Crystal & Symmetry & Method & ΔE_mix vs. C2 MgZn5O6 and C2 MgCd5O6 [meV/atom] \\
\hline
Cd3Zn2MgO6 & C2, No. 5 & PBEsol & 16.67 \\